Calculations on tetragonal Ta$_4$GaSi (No. 124) with DFT-r2SCAN yield a CIELAB lightness L* of 78, a CIELAB a* of -1, a CIE b* of 2 and a C* of 2. With DFT-r2SCAN, we obtain for tetragonal Rh$_4$Pd$_2$In$_2$C (No. 123) a CIELAB lightness L* of 84, a CIELAB a* of 1, a CIE b* of 6 and a C* of 6. Calculations on orthorhombic Sc$_3$Zn$_2$Sn (No. 65) with DFT-r2SCAN yield a CIELAB lightness L* of 78, a CIELAB a* of 1, a CIE b* of 4 and a C* of 4. With DFT-r2SCAN, we obtain for tetragonal CaCu$_6$As$_2$ (No. 123) a CIELAB lightness L* of 78, a CIELAB a* of -2, a CIE b* of 11 and a C* of 11. Calculations on monoclinic HfTaN (No. 12) with DFT-r2SCAN yield a CIELAB lightness L* of 77, a CIELAB a* of 0.00, a CIE b* of 4 and a C* of 4. With DFT-r2SCAN, we obtain for cubic La$_{12}$Ni$_6$Au (No. 204) a CIELAB lightness L* of 81, a CIELAB a* of 1, a CIE b* of 5 and a C* of 5. With DFT-r2SCAN, we obtain for tetragonal ZrNiPtZn (No. 119) a CIELAB lightness L* of 78, a CIELAB a* of 2, a CIE b* of 1 and a C* of 3. Calculations on tetragonal Co$_8$Ge (No. 139) with DFT-r2SCAN yield a CIELAB lightness L* of 85, a CIELAB a* of 0.00, a CIE b* of 5 and a C* of 5. With DFT-r2SCAN, we obtain for orthorhombic SrMg$_2$In$_3$ (No. 63) a CIELAB lightness L* of 87, a CIELAB a* of -1, a CIE b* of 0.00 and a C* of 1. Calculations on orthorhombic ScCu (No. 62) with DFT-r2SCAN yield a CIELAB lightness L* of 75, a CIELAB a* of 3, a CIE b* of 1 and a C* of 3. With DFT-r2SCAN, we obtain for Sc2IrPd3Ge4 (P-4m2) a CIELAB lightness L* of 79, a CIELAB a* of 0.00, a CIE b* of 5 and a C* of 5. Calculations on tetragonal Sc$_4$ZrPd (No. 123) with DFT-r2SCAN yield a CIELAB lightness L* of 76, a CIELAB a* of 3, a CIE b* of 6 and a C* of 7. Calculations on orthorhombic LaGaAl$_2$ (No. 38) with DFT-r2SCAN yield a CIELAB lightness L* of 83, a CIELAB a* of 1, a CIE b* of 3 and a C* of 3. With DFT-r2SCAN, we obtain for Cu2Au5Si (Cmcm) a CIELAB lightness L* of 85, a CIELAB a* of 2, a CIE b* of 9 and a C* of 9. With DFT-r2SCAN, we obtain for stannite-type Cu$_2$CdSnSe$_4$ a CIELAB lightness L* of 57, a CIELAB a* of -1, a CIE b* of -1 and a C* of 1. With DFT-r2SCAN, we obtain for BaLa3Ru (Pmmm) a CIELAB lightness L* of 77, a CIELAB a* of 1, a CIE b* of 1 and a C* of 2. With DFT-r2SCAN, we obtain for rhombohedral Nb$_3$O (No. 167) a CIELAB lightness L* of 80, a CIELAB a* of 1, a CIE b* of 2 and a C* of 2. Calculations on orthorhombic Sc$_3$CuN (No. 74) with DFT-r2SCAN yield a CIELAB lightness L* of 70, a CIELAB a* of 0.00, a CIE b* of 1 and a C* of 1. With DFT-r2SCAN, we obtain for tetragonal CaSc$_2$ (No. 129) a CIELAB lightness L* of 81, a CIELAB a* of -1, a CIE b* of 16 and a C* of 16. Calculations on orthorhombic Ag$_4$Au$_3$Ge (No. 71) with DFT-r2SCAN yield a CIELAB lightness L* of 88, a CIELAB a* of -1, a CIE b* of 13 and a C* of 13. With DFT-r2SCAN, we obtain for Sr2AgAu3Ga4 (P-4m2) a CIELAB lightness L* of 86, a CIELAB a* of -2, a CIE b* of 3 and a C* of 4. With DFT-r2SCAN, we obtain for orthorhombic HfPt$_6$Cu$_5$ (No. 65) a CIELAB lightness L* of 78, a CIELAB a* of 2, a CIE b* of 0.00 and a C* of 2. With DFT-r2SCAN, we obtain for orthorhombic BaPtGa$_2$ (No. 63) a CIELAB lightness L* of 77, a CIELAB a* of -2, a CIE b* of 15 and a C* of 16. With DFT-r2SCAN, we obtain for tetragonal Ti$_2$MnIr$_2$AgAl$_2$ (No. 115) a CIELAB lightness L* of 78, a CIELAB a* of -3, a CIE b* of 1 and a C* of 3. With DFT-r2SCAN, we obtain for LaNiGa2Al4 (P4/mmm) a CIELAB lightness L* of 77, a CIELAB a* of 1, a CIE b* of -2 and a C* of 2. Calculations on tetragonal Mg$_3$Au$_{12}$Ga (No. 123) with DFT-r2SCAN yield a CIELAB lightness L* of 83, a CIELAB a* of 5, a CIE b* of 7 and a C* of 8. With DFT-r2SCAN, we obtain for cubic MgZn$_4$In (No. 216) a CIELAB lightness L* of 96, a CIELAB a* of 0.00, a CIE b* of 1 and a C* of 1. Calculations on monoclinic Sr$_2$MgIn$_3$ (No. 8) with DFT-r2SCAN yield a CIELAB lightness L* of 82, a CIELAB a* of 1, a CIE b* of 0.00 and a C* of 1. With DFT-r2SCAN, we obtain for hexagonal Yb (No. 194) a CIELAB lightness L* of 81, a CIELAB a* of 0.00, a CIE b* of -2 and a C* of 2. Calculations on orthorhombic Tb$_2$Ru$_3$Ge$_5$ (No. 72) with DFT-r2SCAN yield a CIELAB lightness L* of 73, a CIELAB a* of -2, a CIE b* of 1 and a C* of 2. Calculations on Hf2CrAl3 (P63/mmc) with DFT-r2SCAN yield a CIELAB lightness L* of 78, a CIELAB a* of 2, a CIE b* of 4 and a C* of 4. With DFT-r2SCAN, we obtain for tetragonal WMo$_4$Cr (No. 123) a CIELAB lightness L* of 81, a CIELAB a* of -1, a CIE b* of 0.00 and a C* of 1.